First-principles data

[r²SCAN+rVV10] Cd4AlGa3As4S4 (R3m) (remark: doubtful: it includes the strain energy of another functional's geometry): mixing energy relative to CdGaAsS and CdAlAsS in the R3m structure = 0.652 meV per atom